DFT results

Compound & System & Method & Remark & Result \\
\hline
gaseous Mg(OH)(OMe)⁻ & doublet, anion of: hydroxo(methoxo)magnesium & ωB97X-D3(BJ) & - & stockholder (Hirshfeld) charge on Mg 0.06 e; Hirshfeld charge on the OH ligand -0.49 e; Hirshfeld fragment charge of CH3O -0.56 e; unpaired spin population on magnesium from Hirshfeld analysis 0.85; integrated spin density on the OH ligand (Hirshfeld partitioning) 0.07; Hirshfeld spin population on the methoxo ligand 0.09 \\
bare copper(111) & reaction SiMe3(NHSiMe3) → C6H18NSi2* + H* (by C-H scission; SiMe3(NHSiMe3) = hexamethyldisilazane), cell footprint 0.88 nm² & rev-vdW-DF2//r²SCAN+rVV10 & not checked against measurements & E(adsorbed products) − E(separated reactants) -0.04 eV \\
hydroxylated α-Al2O3(0001), with 15.3 bridging OH per nm² & surface O atom (bonded to H and 2 Al, and to Ge of the adsorbate; donating 2 H bonds to O; 0.1 Å above the adsorbate-free surface's top heavy atom) beside intact adsorbed GeH2, coverage 0.73 per nm² & PBEsol ΔSCF on r²SCAN+rVV10 geometries & its lab check passed, but had no case like this & O 1s binding energy (referenced to the vacuum level of the adsorbate-free surface, calibrated to one measured line) 536.29 eV; ΔBE(O 1s) vs. the substrate peak 1.95 eV \\
interstitial fluorine in an a-HfO2 stack contacted on both sides by Ti3AlC(001) electrodes & 1.7 angstrom from the electrode's outer atomic plane at interface no. 1, 7.2×10¹³ per square centimetre & PBEsol & one site in one model; the oxide holds a little charge at the Fermi level; only its sign was checked against measurements & Δφbn (positive if EWF rises) -0.01 eV \\
bare Ge(100)-p(2×2) buckled-dimer surface & etch step (*Ge)2(*GeBr)GeBr → (*Ge)2GeBr2 + *Ge (Br moving from its neighbour; once the site has reacted with 1 Br2), simulation cell with a 1.28 nm² cross-section parallel to the surface & r²SCAN+rVV10 & this method missed its lab check on barriers; other bonds change too; the product isn't quite the equation's; the saddle covers only part of the step; the saddle may be that of another motion & reverse activation energy 0.59 eV \\
Mg + Ar system (two neutral atoms in free space) & unrestricted formalism, lowest electronic state obtained & scalar-relativistic LDA & unlike r2SCAN's & net unpaired electron count at an internuclear distance of 0.3 Å 0.00; net unpaired electron count at an internuclear distance of 0.4 Å 2 \\
silicon on Mo sites in the tetragonal MoSi2(110) / N-terminated TiN(111) coincidence interface & one antisite in an interface area of 0.71 nm², surface-cell ratio 4:9, relative rotation 0.1°, mismatch accommodated in TiN (0.9%, 0.6%) & PBEsol & not checked against measurements; an idealized interface, with no sites tried inside the TiN; the antisite atom relaxes over 1 Å off that site & lowest segregation energy, referenced to a substitutional site in bulk MoSi2 (negative values favour segregation) -4.98 eV \\
HfO2:Si (Pca2₁, Si on 6.25% of cation sites) & fully relaxed, single Hf30Si2O64 SQS & r2SCAN & not checked against measurements & lattice parameter a 5.298 Å; b-axis lattice constant 4.997 Å; c 5.033 Å \\